DFT results

HSE06 run on Sn5Pt2 [R-3m], (10-11) surface plane, 3.9 Å film finished: work function φ = 4.34 eV
HSE06 run on HfTiMoNi [F-43m], (110) surface, 6.6 Å film finished: work function φ = 4.36 eV
HSE06 run on SrSb2 [P21/m], (110) surface, 12.7 Å film finished: work function φ = 4.31 eV
r2SCAN run on AgPd2Hf [P4/mmm], (110) surface plane, 12.0 Å film finished: work function φ = 4.43 eV
r2SCAN+SOC run on IrMoTi3 [Cmcm], (001) surface plane, 4.4 Å film finished: work function φ = 4.33 eV
PBEsol run on Bi2AuAs, film, in (11-20) orientation,, about 10 Å thick (on the ordered crystal's own axes), with Ni for the outermost Au finished: work function φ = 4.37 eV
SG4 run on Al2Cu2Ni, film, in (010) orientation,, about 7 Å thick ({001} on the underlying tetragonal axes), with Sn for the outermost Al finished: work function φ = 4.31 eV
HISS run on Ag6Al, (101) film, about 9 Å thick ({771} on the underlying cubic axes), with Zn for the outermost Ag finished: work function φ = 4.07 eV
r2SCAN run on Ti4Ru [R-3m], (11-20) surface, 8.8 Å film finished: work function φ = 4.30 eV
HSE06 run on AgW7 [Cmmm], (010) surface plane, 8.9 Å film finished: work function φ = 4.75 eV
PBEsol run on Hf2Zr3N4 [P-3m1], (10-10) surface, 5.6 Å film finished: work function φ = 3.78 eV
PBEsol+D3(BJ) run on Al2PAs [P-6m2], (11-20) surface plane, 5.5 Å film (remark: doubtful) finished: work function φ = 5.44 eV
r2SCAN run on Ti3ZrN2 [Amm2], (010) surface plane, 13.9 Å film finished: work function φ = 3.61 eV
r2SCAN run on AlGaAu2Ca, film, in (100) orientation,, about 8 Å thick finished: work function φ = 3.98 eV
PBEsol run on HfSc5N6 [C2/m], (010) surface plane, 14.2 Å film finished: work function φ = 2.34 eV
r2SCAN run on Al3Cu3Ag [R3m], (11-20) surface plane, 4.1 Å film (remark: doubtful: the cells may differ in a second way, such as a distortion that only some of them made, so their differences needn't come from the stated change) finished: work function φ = 4.41 eV